Calculated properties

According to r²SCAN-D4//ωB97X-D3(BJ), gaseous In(NMe3)⁻ (triplet, in loosely held pieces, anion of: (trimethylamine)indium) (remark: the singlet is spin-contaminated, so the true gap is probably about twice this; another form is lower in this method) has a ΔE_elec(singlet − triplet) of 0.10 eV.